- substitutional Ru on the Pd site in amorphous Pd80Si20, mean value over the sites sampled: PBEsol on r2SCAN geometries (remark: not checked against measurements; a learned potential made the glass; some hops don't start from their lowest state; some hops differ from the host atom's; only 2 sites gave a value; sites were chosen for an easy hop of the host's atom) binding energy to a neighbouring Pd vacancy (positive if they attract) -0.17 eV
- substitutional Hg on the Pd site in amorphous Pd78Cu6Si16, mean value over the sites sampled: r²SCAN (remark: not checked against measurements; a learned potential made the glass; sites were chosen for an easy hop of the host's atom) binding energy to a neighbouring Pd vacancy (positive if they attract) 0.20 eV